Relaxed structures from a DFT study of these cases:
- a Si vacancy with added 2 H near the interface of HfO2 on Si(001)
- a Si vacancy near the interface of HfO2 on Si(001)

They can include metastable forms and reference structures, such as a clean host or a free molecule. Learned potentials proposed many of the starting structures, and made any amorphous part.

A periodic cell (H6Hf39O90Si103, charge -1, net moment 1 μB), relaxed in r2SCAN:
238
Lattice="10.8885 0 0 0 10.8885 0 -0.3885 -0.5417 31.6355" pbc="T T T"
O 1.357 9.352 0.15
O 1.213 4.148 0.264
Si 7.656 8.379 0.374
Si 0.179 10.474 0.395
Si 5.383 10.712 0.428
Si 2.423 3.068 0.535
Si -0.002 5.184 0.647
Si 7.471 3.176 0.724
Si 5.849 4.968 0.716
Si 2.417 8.218 0.678
Si 1.255 1.308 1.673
Si 9.348 9.47 1.688
Si 6.566 1.333 1.835
Si 9.327 4.019 1.923
Si 3.997 4.099 1.92
Si 6.718 6.789 1.888
Si 3.953 9.496 1.875
Si 1.164 6.744 1.957
Si 8.04 -0.024 3.107
Si 10.751 2.598 3.144
Si 2.575 0.011 3.171
Si 5.306 8.12 3.225
Si 10.654 8.146 3.194
Si 5.247 2.653 3.272
Si 2.61 5.44 3.265
Si 8.075 5.467 3.29
Si 9.382 1.297 4.541
Si 1.219 4.013 4.528
Si 1.182 9.516 4.517
Si 6.692 9.511 4.524
Si 3.906 1.312 4.617
Si 6.654 4.055 4.568
Si 3.936 6.8 4.622
Si 9.411 6.798 4.649
Si 5.318 -0.044 5.916
Si 10.728 -0.043 5.923
Si 2.562 2.692 5.945
Si 8.035 2.686 5.907
Si 5.292 5.403 5.946
Si 10.787 5.396 5.929
Si 2.544 8.166 5.924
Si 8.015 8.162 5.939
Si 1.203 1.326 7.277
Si 6.667 1.329 7.288
Si 3.927 4.049 7.32
Si 9.403 4.045 7.272
Si 1.233 6.766 7.315
Si 6.661 6.78 7.274
Si 3.936 9.504 7.276
Si 9.379 9.496 7.313
Si 2.579 -0.015 8.63
Si 10.777 2.705 8.64
Si 8.039 5.423 8.611
Si 5.276 8.112 8.622
Si 8.018 -0.03 8.669
Si 5.304 2.682 8.666
Si 2.583 5.411 8.704
Si 10.738 8.125 8.667
Si 3.904 1.338 10.03
Si 9.426 1.347 9.979
Si 6.683 4.087 9.981
Si 9.38 6.747 10.026
Si 3.97 6.767 10.047
Si 1.242 9.5 9.994
Si 6.621 9.461 9.987
Si 1.233 4.025 10.075
Si 5.235 -0.086 11.335
Si -0.091 0.004 11.345
Si 8.094 2.75 11.293
Si 5.328 5.389 11.406
Si 10.739 5.395 11.415
Si 2.582 8.138 11.372
Si 7.966 8.09 11.353
Si 2.653 2.729 11.487
Si 6.689 1.335 12.468
Si 9.384 9.489 12.576
Si 1.262 6.753 12.734
Si 1.229 1.35 12.801
Si 9.363 4.066 12.813
Si 6.654 6.734 12.805
Si 3.891 9.479 12.801
Si 4.097 4.039 12.872
H 5.9 2.206 13.37
Si 8.018 0.03 13.806
Si 10.677 8.116 13.946
Si 2.691 5.422 14.107
Si 5.222 8.068 14.143
Si 2.503 -0.065 14.204
Si -0.113 2.735 14.181
Si 7.942 5.334 14.237
H 4.757 1.885 14.752
Si 6.668 9.602 15.138
Si 9.19 1.38 15.303
Si 6.343 4.037 15.422
Si 9.445 6.748 15.394
Si 1.054 9.419 15.411
Si 1.334 4.117 15.524
Si 3.844 1.185 15.695
Si 3.907 6.748 15.678
Si 8.104 8.345 16.412
Si 10.276 -0.25 16.54
Si 7.504 2.372 16.659
Si 0.327 5.886 16.712
Si 1.955 7.656 16.663
Si 5.522 -0.057 16.773
Si 2.92 2.993 16.928
Si 5.177 5.212 17.103
O 9.147 9.507 17.195
O 6.569 1.122 17.291
O 6.987 7.651 17.328
O 4.051 4.024 17.639
H 8.176 2.948 17.86
O 10.574 0.434 18.017
O 5.042 9.835 18.01
H 2.113 8.105 18.067
O -0.027 5.431 18.228
O 2.341 2.386 18.345
O 5.742 5.771 18.562
Hf 5.966 7.986 19.014
Hf 9.199 10.237 19.293
O 7.695 8.984 19.414
Hf 0.969 1.4 19.452
O 1.66 10.305 19.545
O 3.893 7.887 19.586
Hf 3.665 9.99 19.711
O 10.55 2.844 19.784
O 8.053 0.903 19.877
O 4.295 1.066 19.917
O 8.56 6.166 19.851
O 5.938 3.017 20.042
Hf 10.093 4.868 19.954
Hf 3.898 3.18 20.148
O 10.097 8.757 20.294
Hf 6.802 4.974 20.427
O 2.452 4.572 20.483
O 8.474 3.785 20.635
O 5.463 9.749 20.653
O 10.46 0.385 20.78
Hf 6.214 0.93 20.763
O 6.499 7.147 20.765
O 4.789 5.074 21.043
O 2.052 1.971 21.071
Hf 3.317 6.623 21.131
Hf 8.366 7.86 21.17
Hf 9.187 2.024 21.363
O 0.319 5.28 21.541
Hf 0.834 9.588 21.469
O 1.495 7.654 21.575
O 2.927 10.079 21.64
O 7.616 9.896 21.891
O 7.294 1.958 22.176
O 4.007 2.899 22.216
Hf 1.646 3.812 22.274
O 4.392 7.677 22.336
O 9.117 6.354 22.422
O 6.876 4.951 22.488
O 5.229 0.503 22.648
O -0.247 2.829 22.557
Hf 3.185 0.89 22.729
Hf 5.685 9.117 22.739
O 10.16 8.739 22.843
O 3.014 5.442 22.931
Hf 0.141 6.77 22.993
Hf 4.992 4.531 23.201
O 1.041 -0.25 23.27
O 7.396 7.969 23.259
O 9.192 0.781 23.408
O 2.019 2.263 23.682
Hf 8.604 9.762 23.714
Hf 7.811 6.013 24.01
Hf 0.187 1.486 24.083
Hf 6.775 1.496 24.083
O 0.847 5.049 24.059
O 1.622 7.739 24.344
O 5.96 3.249 24.389
O 6.653 10.365 24.429
O 3.289 -0.235 24.488
O 5.703 5.996 24.511
O 9.922 6.665 24.841
O 4.95 8.596 24.754
Hf 2.604 6.001 24.941
O 3.644 4.245 25.087
O 8.532 4.423 25.21
Hf 1.648 9.591 25.252
O 0.233 2.867 25.538
O 5.126 1.345 25.6
O 8.844 9.621 25.708
O 0.715 0.41 25.797
O 7.98 1.521 25.769
Hf 10.502 4.813 25.763
O 7.636 7.04 25.847
Hf 4.778 10.283 25.884
Hf 5.66 7.262 26.091
Hf 4.373 3.004 26.399
O 1.399 5.663 26.543
O 3.648 6.834 26.49
Hf 9.395 7.778 26.567
O 0.335 8.719 26.726
Hf 7.79 3.294 26.847
O 3.047 9.494 26.78
O 5.932 4.194 26.889
O 6.222 9.208 27.049
Hf 7.999 -0.125 27.309
O 2.499 2.7 27.341
Hf 0.471 1.833 27.357
O 9.766 3.388 27.359
O 9.884 6 27.512
O 4.488 0.331 27.941
O 9.812 0.502 27.865
O 7.094 1.712 28.027
Hf 2.319 6.668 28.112
O 6.103 6.741 28.112
O 8.887 8.903 28.218
O 1.429 0.225 28.548
O 7.819 4.336 28.741
O 3.665 5.295 28.684
Hf -0.076 9.725 28.68
O 4.726 2.96 28.761
Hf 3.118 9.932 28.794
Hf 5.848 4.896 28.876
Hf 10.081 4.631 29.019
O 1.638 8.462 28.99
O 0.523 2.978 29.094
O 6.933 -0.434 29.188
Hf 2.499 3.622 29.155
O 1.191 5.37 29.181
Hf 6.37 8.487 29.176
Hf 5.627 1.174 29.279
O 4.387 8.464 29.256
O 7.501 7.357 30.48
O 10.219 10.233 30.516
O 4.446 -0.016 30.66
O 2.787 2.423 30.731
O 5.372 4.866 30.796
H 7.293 2.299 30.88
O 9.777 5.114 30.919
H 2.678 7 31.156
O 6.107 9.019 31.574

A periodic cell (H6Hf39O90Si103, charge -2), relaxed in r2SCAN:
238
Lattice="10.8885 0 0 0 10.8885 0 -0.3885 -0.5417 31.6355" pbc="T T T"
O 1.333 9.333 0.147
O 1.189 4.132 0.262
Si 7.641 8.372 0.371
Si 0.164 10.465 0.389
Si 5.371 10.71 0.424
Si 2.405 3.058 0.529
Si 10.869 5.175 0.644
Si 7.451 3.165 0.726
Si 5.832 4.96 0.712
Si 2.399 8.207 0.676
Si 1.238 1.297 1.669
Si 9.331 9.46 1.683
Si 6.55 1.322 1.839
Si 9.308 4.01 1.92
Si 3.977 4.088 1.912
Si 6.7 6.782 1.885
Si 3.936 9.49 1.867
Si 1.147 6.731 1.956
Si 8.022 -0.04 3.108
Si 10.729 2.585 3.141
Si 2.555 -0.001 3.168
Si 5.286 8.11 3.221
Si 10.632 8.133 3.19
Si 5.222 2.641 3.268
Si 2.59 5.424 3.263
Si 8.053 5.455 3.288
Si 9.361 1.282 4.54
Si 1.197 3.997 4.527
Si 1.16 9.503 4.51
Si 6.672 9.496 4.527
Si 3.884 1.298 4.617
Si 6.627 4.042 4.561
Si 3.916 6.786 4.616
Si 9.388 6.786 4.648
Si 5.297 -0.059 5.917
Si 10.707 -0.061 5.923
Si 2.536 2.675 5.946
Si 7.998 2.665 5.896
Si 5.272 5.392 5.944
Si 10.759 5.379 5.926
Si 7.993 8.145 5.947
Si 2.52 8.15 5.914
Si 1.179 1.307 7.28
Si 6.644 1.31 7.297
Si 3.906 4.035 7.315
Si 9.361 4.026 7.253
Si 1.204 6.757 7.306
Si 6.636 6.763 7.285
Si 3.912 9.481 7.267
Si 9.355 9.485 7.319
Si 2.565 -0.04 8.627
Si 10.7 2.665 8.616
Si 8.009 5.391 8.618
Si 5.26 8.112 8.626
Si 7.997 -0.049 8.687
Si 5.276 2.668 8.669
Si 2.556 5.402 8.688
Si 10.715 8.111 8.67
Si 3.905 1.291 10.029
Si 9.373 1.339 10.021
Si 1.146 4.016 9.998
Si 6.68 4.033 10
Si 9.349 6.729 10.021
Si 3.941 6.767 10.034
Si 1.224 9.485 9.998
Si 6.579 9.473 10.013
Si 7.933 8.071 11.343
Si -0.123 -0.027 11.353
Si 5.302 -0.007 11.415
Si 7.98 2.645 11.387
Si 2.493 2.652 11.352
Si 5.309 5.377 11.366
Si 10.711 5.374 11.4
Si 2.584 8.151 11.381
Si 3.826 4.075 12.641
Si 9.333 9.475 12.58
Si 1.231 6.758 12.706
Si 1.205 1.308 12.825
Si 6.463 1.524 12.76
Si 9.348 4.014 12.781
Si 6.613 6.717 12.806
Si 3.907 9.518 12.789
H 4.571 3.123 13.491
Si 7.94 0.062 13.725
Si 10.657 8.11 13.917
Si 2.624 5.43 14.099
Si 5.225 8.096 14.143
Si 2.565 -0.034 14.242
Si -0.13 2.718 14.188
Si 7.992 5.353 14.19
H 5.558 3.502 14.931
Si 6.673 9.635 15.142
Si 9.202 1.287 15.261
Si 9.455 6.757 15.379
Si 1.088 9.397 15.352
Si 1.345 4.075 15.533
Si 3.926 6.735 15.642
Si 6.654 4.121 15.723
Si 3.347 0.778 16.329
Si 8.109 8.356 16.408
Si 10.334 10.603 16.52
Si 1.967 7.638 16.627
Si 0.335 5.866 16.687
Si 5.495 -0.035 16.777
Si 7.656 2.266 16.762
Si 2.955 2.985 16.973
Si 5.198 5.272 17.158
O 9.186 9.489 17.193
O 6.561 1.134 17.311
O 7.033 7.625 17.348
O 4.126 4.049 17.614
H 8.407 2.751 17.949
O 10.59 0.441 17.993
H 2.139 8.086 18.03
O 5.201 9.798 18.046
O -0.041 5.441 18.208
O 2.358 2.685 18.506
O 5.729 5.836 18.613
Hf 6.004 8.028 19.027
Hf 9.24 10.248 19.282
Hf 1.022 1.421 19.385
O 7.746 8.985 19.427
O 3.904 7.931 19.589
Hf 3.676 10.043 19.614
O 1.651 10.317 19.56
O 10.565 2.839 19.768
O 8.063 0.899 19.869
O 4.294 1.114 19.898
Hf 10.103 4.87 19.939
O 8.57 6.178 19.865
O 5.941 3.061 20.033
Hf 3.886 3.238 20.125
O 10.134 8.769 20.291
O 2.467 4.65 20.516
Hf 6.818 5.007 20.45
O 8.484 3.791 20.612
O 5.467 9.801 20.635
Hf 6.214 0.976 20.734
O 10.484 0.407 20.759
O 6.521 7.197 20.812
O 2.047 1.997 21.064
O 4.807 5.115 21.062
Hf 3.329 6.664 21.124
Hf 8.399 7.888 21.181
Hf 9.213 2.029 21.336
Hf 0.866 9.614 21.448
O 0.31 5.29 21.539
O 1.505 7.669 21.584
O 2.952 10.118 21.597
O 7.633 9.893 21.894
O 7.316 1.975 22.158
O 3.998 2.934 22.207
Hf 1.657 3.833 22.272
O 4.394 7.71 22.347
O 9.122 6.363 22.435
O 6.89 4.957 22.5
O 5.244 0.547 22.632
O -0.24 2.843 22.552
Hf 3.199 0.915 22.691
Hf 5.7 9.136 22.703
O 10.156 8.745 22.842
O 3.025 5.472 22.944
Hf 0.146 6.785 22.987
Hf 4.992 4.549 23.196
O 1.051 -0.243 23.265
O 7.407 7.987 23.289
O 9.201 0.792 23.407
O 2.03 2.273 23.677
Hf 8.61 9.773 23.716
Hf 7.815 6.033 24.013
Hf 0.199 1.498 24.067
Hf 6.783 1.514 24.056
O 0.852 5.063 24.058
O 1.624 7.751 24.349
O 5.967 3.262 24.38
O 6.647 10.387 24.419
O 3.301 -0.226 24.464
O 5.704 6.008 24.514
O 9.928 6.676 24.846
O 4.961 8.606 24.75
Hf 2.609 6.015 24.939
O 3.645 4.255 25.089
O 8.536 4.434 25.212
Hf 1.658 9.612 25.229
O 0.233 2.877 25.531
O 5.124 1.362 25.589
O 8.835 9.627 25.713
O 0.72 0.422 25.789
O 7.975 1.527 25.767
Hf 10.505 4.823 25.758
O 7.639 7.038 25.866
Hf 4.788 10.297 25.859
Hf 5.661 7.276 26.085
Hf 4.37 3.009 26.393
O 1.402 5.667 26.546
O 3.649 6.847 26.494
Hf 9.399 7.787 26.566
O 0.334 8.737 26.721
Hf 7.789 3.298 26.834
O 3.054 9.511 26.763
O 5.93 4.196 26.89
O 6.226 9.222 27.049
Hf 7.995 -0.118 27.307
Hf 0.468 1.84 27.345
O 2.497 2.705 27.337
O 9.764 3.393 27.354
O 9.891 6.008 27.515
O 4.494 0.343 27.932
O 9.813 0.508 27.859
O 7.097 1.72 28.029
Hf 2.318 6.67 28.111
O 6.096 6.747 28.113
O 8.889 8.909 28.22
O 1.431 0.233 28.542
O 7.82 4.344 28.736
O 3.664 5.298 28.683
Hf -0.074 9.732 28.669
O 4.722 2.965 28.764
Hf 3.12 9.941 28.769
Hf 5.849 4.901 28.871
Hf 10.078 4.634 29.014
O 1.641 8.469 28.981
O 0.521 2.983 29.086
O 6.934 -0.428 29.192
Hf 2.497 3.624 29.151
O 1.191 5.372 29.186
Hf 6.367 8.494 29.171
Hf 5.627 1.18 29.276
O 4.386 8.477 29.253
O 7.489 7.355 30.478
O 10.216 10.234 30.509
O 4.445 -0.007 30.659
O 2.771 2.42 30.726
O 5.367 4.861 30.793
H 7.272 2.288 30.881
O 9.765 5.11 30.915
H 2.66 6.989 31.153
O 6.095 9.016 31.572

A periodic cell (H6Hf39O90Si103, charge +1, net moment 1 μB), relaxed in r2SCAN:
238
Lattice="10.8885 0 0 0 10.8885 0 -0.3885 -0.5417 31.6355" pbc="T T T"
O 1.339 9.346 0.159
O 1.197 4.14 0.276
Si 7.647 8.377 0.376
Si 0.166 10.473 0.394
Si 5.37 10.709 0.421
Si 2.413 3.066 0.53
Si 10.874 5.183 0.644
Si 7.456 3.173 0.724
Si 5.837 4.965 0.715
Si 2.402 8.212 0.673
Si 1.242 1.307 1.667
Si 9.334 9.47 1.685
Si 6.545 1.333 1.833
Si 9.31 4.018 1.916
Si 3.983 4.097 1.916
Si 6.703 6.788 1.885
Si 3.937 9.494 1.866
Si 1.149 6.741 1.955
Si 8.02 -0.025 3.095
Si 10.733 2.595 3.131
Si 2.558 0.008 3.16
Si 5.288 8.117 3.214
Si 10.636 8.144 3.186
Si 5.225 2.651 3.269
Si 2.594 5.434 3.255
Si 8.057 5.464 3.282
Si 9.359 1.296 4.524
Si 1.198 4.009 4.511
Si 1.162 9.515 4.503
Si 6.672 9.511 4.509
Si 3.879 1.308 4.61
Si 6.634 4.057 4.559
Si 3.918 6.797 4.605
Si 9.39 6.798 4.638
Si 5.296 -0.048 5.899
Si 10.7 -0.046 5.904
Si 2.53 2.688 5.933
Si 8.01 2.68 5.889
Si 5.273 5.408 5.933
Si 10.768 5.393 5.909
Si 2.522 8.158 5.901
Si 7.994 8.166 5.924
Si 9.376 4.049 7.243
Si 3.909 9.494 7.248
Si 1.163 1.319 7.262
Si 6.644 1.324 7.267
Si 3.905 4.047 7.291
Si 1.207 6.767 7.291
Si 6.642 6.791 7.261
Si 9.356 9.497 7.301
Si 2.538 -0.041 8.593
Si 5.278 2.679 8.635
Si 10.717 2.694 8.621
Si 8.028 5.434 8.584
Si 5.258 8.13 8.61
Si 7.988 -0.029 8.659
Si 2.564 5.407 8.671
Si 10.714 8.122 8.651
Si 6.669 4.087 9.927
Si 3.876 1.309 9.962
Si 9.371 1.34 9.99
Si 1.175 4.043 10.013
Si 3.931 6.783 10.008
Si 9.358 6.753 10.013
Si 1.207 9.494 9.981
Si 6.606 9.476 9.993
Si 5.178 -0.068 11.342
Si -0.139 -0.009 11.337
Si 8.038 2.79 11.314
Si 5.353 5.418 11.34
Si 2.531 2.63 11.373
Si 10.724 5.398 11.398
Si 2.564 8.139 11.357
Si 7.943 8.091 11.354
Si 6.639 1.351 12.447
Si 3.881 4.106 12.558
Si 9.346 9.493 12.585
Si 1.257 6.742 12.711
Si 1.183 1.309 12.805
Si 9.371 4.066 12.805
Si 6.636 6.736 12.812
Si 3.867 9.468 12.794
Si 7.948 0.067 13.831
Si 10.691 8.133 13.961
Si 2.691 5.37 14.121
Si 5.216 8.079 14.137
Si 2.504 -0.075 14.201
Si -0.13 2.722 14.173
Si 8.026 5.401 14.215
H 4.805 1.8 14.587
H 5.647 3.612 14.686
Si 6.668 9.584 15.16
Si 9.219 1.334 15.308
Si 9.482 6.778 15.422
Si 1.09 9.402 15.435
Si 1.316 4.078 15.517
Si 3.898 1.194 15.615
Si 3.929 6.731 15.643
Si 6.642 4.142 15.672
Si 8.104 8.34 16.45
Si 10.307 -0.283 16.562
Si 0.346 5.859 16.723
Si 1.984 7.618 16.659
Si 5.529 -0.057 16.779
Si 7.634 2.294 16.777
Si 2.932 2.965 16.887
Si 5.158 5.25 17.145
O 9.162 9.493 17.198
O 6.587 1.114 17.302
O 6.969 7.642 17.334
O 4.058 4.025 17.521
O 10.589 0.429 18.014
H 8.329 2.847 17.966
O 5.02 9.849 17.993
H 2.197 8.04 18.061
O -0.011 5.401 18.224
O 2.361 2.314 18.266
O 5.698 5.792 18.585
Hf 5.976 7.997 19.069
Hf 9.233 10.234 19.317
O 7.727 8.978 19.408
Hf 1.007 1.404 19.468
O 1.675 10.297 19.538
O 3.903 7.887 19.595
Hf 3.674 9.994 19.73
O 10.579 2.84 19.78
O 8.575 6.148 19.843
O 8.086 0.901 19.876
O 4.35 1.053 19.933
O 5.988 3.024 20.033
Hf 10.113 4.859 19.98
Hf 3.965 3.162 20.251
O 10.126 8.743 20.299
O 2.498 4.551 20.49
Hf 6.839 4.955 20.481
O 5.495 9.71 20.635
O 8.515 3.777 20.678
O 10.492 0.381 20.781
Hf 6.258 0.87 20.788
O 6.529 7.134 20.782
O 2.101 1.968 21.071
O 4.826 5.055 21.089
Hf 3.337 6.611 21.154
Hf 8.4 7.857 21.185
Hf 9.213 2.006 21.393
O 0.358 5.282 21.543
Hf 0.858 9.579 21.485
O 1.525 7.647 21.585
O 2.949 10.068 21.645
O 7.637 9.906 21.883
O 7.309 1.935 22.189
O 4.07 2.864 22.265
Hf 1.663 3.812 22.293
O 4.417 7.668 22.345
O 9.146 6.347 22.414
O 6.915 4.931 22.519
O -0.217 2.827 22.559
O 5.247 0.452 22.655
Hf 3.202 0.86 22.767
O 10.185 8.738 22.843
Hf 5.709 9.101 22.766
O 3.036 5.43 22.944
Hf 0.167 6.768 23.007
Hf 5.025 4.531 23.25
O 1.076 -0.243 23.268
O 7.436 7.974 23.256
O 9.233 0.777 23.395
O 2.044 2.263 23.686
Hf 8.63 9.766 23.726
Hf 7.85 6.016 24.028
Hf 0.214 1.483 24.099
Hf 6.789 1.492 24.105
O 0.866 5.043 24.063
O 6.003 3.255 24.431
O 1.64 7.734 24.351
O 6.692 10.358 24.44
O 3.304 -0.252 24.506
O 5.739 6.004 24.519
O 9.94 6.664 24.842
O 4.978 8.597 24.76
Hf 2.622 5.998 24.958
O 3.676 4.247 25.099
O 8.557 4.426 25.217
Hf 1.663 9.578 25.28
O 0.261 2.865 25.548
O 5.132 1.336 25.589
O 8.886 9.623 25.711
O 0.731 0.402 25.803
O 8.01 1.519 25.765
Hf 10.525 4.807 25.774
O 7.66 7.049 25.852
Hf 4.792 10.278 25.905
Hf 5.683 7.261 26.106
Hf 4.396 2.998 26.414
O 3.668 6.839 26.494
O 1.418 5.663 26.553
Hf 9.417 7.775 26.581
O 0.362 8.707 26.747
Hf 7.805 3.296 26.847
O 3.064 9.488 26.796
O 5.947 4.2 26.902
O 6.242 9.205 27.055
Hf 8.023 -0.127 27.312
O 2.519 2.701 27.345
Hf 0.49 1.832 27.369
O 9.782 3.385 27.362
O 9.902 5.995 27.515
O 4.503 0.331 27.941
O 9.83 0.501 27.872
O 7.1 1.706 28.011
Hf 2.339 6.676 28.125
O 6.128 6.74 28.117
O 8.904 8.903 28.222
O 1.444 0.226 28.558
O 7.835 4.328 28.746
O 3.684 5.299 28.684
Hf -0.059 9.726 28.693
O 4.742 2.959 28.767
Hf 3.134 9.936 28.814
Hf 5.868 4.897 28.882
Hf 10.097 4.629 29.022
O 1.655 8.469 29.014
O 0.542 2.982 29.098
O 6.949 -0.433 29.195
Hf 2.518 3.629 29.155
O 1.208 5.375 29.189
Hf 6.382 8.488 29.176
Hf 5.645 1.173 29.276
O 4.401 8.458 29.255
O 7.5 7.354 30.489
O 10.211 10.242 30.52
O 4.438 -0.023 30.653
O 2.789 2.428 30.737
O 5.363 4.865 30.8
H 7.282 2.291 30.883
O 9.772 5.119 30.919
H 2.666 6.99 31.157
O 6.103 9.021 31.585

A periodic cell (H6Hf39O90Si103, charge -1, net moment 1 μB), relaxed in r2SCAN:
238
Lattice="10.8885 0 0 0 10.8885 0 -0.3885 -0.5417 31.6355" pbc="T T T"
O 1.326 9.341 0.15
O 1.181 4.136 0.267
Si 7.636 8.379 0.371
Si 0.157 10.472 0.386
Si 5.364 10.715 0.42
Si 2.399 3.065 0.526
Si 10.862 5.182 0.641
Si 7.446 3.174 0.723
Si 5.827 4.968 0.709
Si 2.394 8.213 0.671
Si 1.232 1.305 1.664
Si 9.324 9.47 1.68
Si 6.54 1.332 1.833
Si 9.3 4.019 1.917
Si 3.971 4.097 1.908
Si 6.693 6.789 1.882
Si 3.929 9.497 1.862
Si 1.141 6.739 1.95
Si 8.013 -0.028 3.098
Si 10.723 2.593 3.133
Si 2.547 0.006 3.16
Si 5.278 8.117 3.214
Si 10.626 8.141 3.182
Si 5.213 2.65 3.263
Si 2.584 5.432 3.255
Si 8.046 5.464 3.283
Si 9.351 1.293 4.529
Si 1.189 4.007 4.516
Si 1.151 9.512 4.501
Si 6.663 9.508 4.514
Si 3.873 1.308 4.609
Si 6.618 4.053 4.554
Si 3.907 6.795 4.607
Si 9.381 6.797 4.639
Si 10.694 -0.051 5.908
Si 5.286 -0.049 5.904
Si 2.524 2.685 5.936
Si 7.992 2.677 5.886
Si 5.262 5.403 5.934
Si 10.754 5.391 5.913
Si 2.51 8.158 5.902
Si 7.985 8.16 5.931
Si 9.355 4.04 7.24
Si 1.163 1.314 7.265
Si 6.635 1.32 7.278
Si 3.895 4.046 7.301
Si 1.195 6.767 7.294
Si 6.63 6.779 7.267
Si 3.9 9.491 7.251
Si 9.347 9.495 7.308
Si 2.54 -0.041 8.606
Si 5.268 2.677 8.646
Si 10.695 2.681 8.605
Si 8.012 5.418 8.595
Si 5.246 8.12 8.608
Si 7.984 -0.035 8.67
Si 2.547 5.411 8.673
Si 10.705 8.122 8.658
Si 3.868 1.313 9.988
Si 9.37 1.341 10.002
Si 1.138 4.031 9.988
Si 6.657 4.076 9.957
Si 9.343 6.748 10.016
Si 3.925 6.783 10.016
Si 1.204 9.493 9.993
Si 6.582 9.471 9.992
Si 2.48 2.659 11.339
Si 8.026 2.752 11.327
Si 5.302 5.405 11.343
Si 7.924 8.081 11.349
Si 5.205 -0.058 11.352
Si -0.136 -0.014 11.355
Si 10.713 5.392 11.391
Si 2.565 8.148 11.37
Si 6.636 1.345 12.523
Si 3.879 4.034 12.605
Si 9.347 9.463 12.583
Si 1.259 6.729 12.71
Si 1.203 1.311 12.817
Si 9.368 4.046 12.8
Si 6.612 6.718 12.804
Si 3.875 9.495 12.798
H 4.713 3.041 13.342
Si 7.979 0.029 13.815
Si 10.679 8.091 13.928
Si 2.673 5.375 14.104
Si 5.221 8.087 14.138
Si 2.556 -0.033 14.235
Si -0.119 2.723 14.187
Si 7.993 5.364 14.202
H 5.627 3.427 14.912
Si 6.649 9.617 15.17
Si 9.228 1.313 15.301
Si 9.459 6.758 15.391
Si 1.096 9.395 15.36
Si 1.349 4.068 15.539
Si 3.932 6.723 15.637
Si 6.671 4.109 15.728
Si 3.374 0.796 16.284
Si 8.112 8.352 16.424
Si 10.346 10.596 16.538
Si 1.976 7.629 16.625
Si 0.339 5.86 16.694
Si 5.492 -0.035 16.799
Si 7.668 2.272 16.804
Si 2.949 2.973 16.976
Si 5.194 5.262 17.152
O 9.187 9.488 17.191
O 6.57 1.131 17.313
O 7.027 7.617 17.345
O 4.119 4.044 17.581
O 10.599 0.431 18.003
H 8.411 2.751 17.995
H 2.168 8.069 18.027
O 5.193 9.798 18.053
O -0.032 5.424 18.208
O 2.372 2.652 18.505
O 5.73 5.82 18.599
Hf 6.003 8.016 19.038
Hf 9.241 10.244 19.297
Hf 1.024 1.418 19.415
O 7.747 8.979 19.421
O 3.909 7.916 19.59
Hf 3.679 10.027 19.646
O 1.659 10.312 19.562
O 10.567 2.833 19.773
O 8.067 0.896 19.874
O 4.307 1.096 19.903
O 8.575 6.167 19.859
O 5.949 3.048 20.032
Hf 10.107 4.863 19.951
Hf 3.898 3.219 20.155
O 10.135 8.761 20.296
O 2.472 4.63 20.521
Hf 6.824 4.991 20.46
O 8.493 3.784 20.63
O 5.474 9.778 20.644
O 10.487 0.399 20.768
Hf 6.221 0.953 20.751
O 6.526 7.177 20.805
O 2.056 1.985 21.077
O 4.811 5.099 21.064
Hf 3.332 6.65 21.134
Hf 8.4 7.879 21.186
Hf 9.214 2.02 21.357
O 0.317 5.285 21.544
Hf 0.868 9.604 21.46
O 1.511 7.661 21.586
O 2.956 10.103 21.611
O 7.638 9.893 21.891
O 7.313 1.966 22.168
O 4.011 2.918 22.221
Hf 1.659 3.829 22.286
O 4.404 7.696 22.347
O 9.126 6.358 22.431
O 6.895 4.947 22.506
O 5.244 0.526 22.641
O -0.234 2.84 22.557
Hf 3.198 0.9 22.714
Hf 5.703 9.127 22.721
O 10.164 8.743 22.844
O 3.029 5.465 22.947
Hf 0.15 6.781 22.993
Hf 4.998 4.544 23.209
O 1.06 -0.243 23.267
O 7.414 7.983 23.282
O 9.21 0.788 23.402
O 2.034 2.27 23.687
Hf 8.616 9.772 23.719
Hf 7.823 6.028 24.018
Hf 0.203 1.494 24.077
Hf 6.781 1.509 24.07
O 0.856 5.058 24.061
O 5.969 3.259 24.396
O 1.626 7.747 24.35
O 6.659 10.379 24.424
O 3.3 -0.233 24.478
O 5.712 6.006 24.515
O 9.93 6.672 24.846
O 4.964 8.603 24.753
Hf 2.612 6.013 24.946
O 3.65 4.255 25.09
O 8.54 4.431 25.213
Hf 1.658 9.603 25.243
O 0.238 2.874 25.537
O 5.127 1.353 25.591
O 8.848 9.627 25.713
O 0.72 0.416 25.794
O 7.983 1.525 25.766
Hf 10.509 4.819 25.763
O 7.643 7.041 25.863
Hf 4.788 10.291 25.872
Hf 5.665 7.272 26.089
Hf 4.377 3.007 26.393
O 1.404 5.667 26.548
O 3.653 6.845 26.496
Hf 9.402 7.784 26.57
O 0.341 8.729 26.73
Hf 7.791 3.298 26.837
O 3.054 9.503 26.773
O 5.933 4.198 26.893
O 6.231 9.218 27.05
Hf 8.001 -0.119 27.307
O 2.502 2.704 27.337
Hf 0.472 1.839 27.351
O 9.766 3.391 27.357
O 9.892 6.005 27.515
O 4.493 0.34 27.933
O 9.816 0.507 27.863
O 7.095 1.718 28.024
Hf 2.32 6.673 28.114
O 6.102 6.746 28.113
O 8.891 8.908 28.221
O 1.432 0.232 28.547
O 7.821 4.341 28.74
O 3.667 5.301 28.683
Hf -0.072 9.731 28.674
O 4.725 2.965 28.766
Hf 3.121 9.94 28.78
Hf 5.852 4.902 28.872
Hf 10.082 4.634 29.015
O 1.643 8.47 28.993
O 0.526 2.984 29.089
Hf 2.502 3.627 29.147
O 6.935 -0.427 29.194
O 1.193 5.374 29.188
Hf 6.37 8.494 29.167
Hf 5.629 1.179 29.272
O 4.39 8.475 29.256
O 7.489 7.359 30.481
O 10.207 10.241 30.509
O 4.437 -0.007 30.656
O 2.771 2.427 30.729
O 5.361 4.868 30.793
H 7.275 2.296 30.881
O 9.759 5.117 30.914
H 2.657 6.994 31.151
O 6.092 9.022 31.58
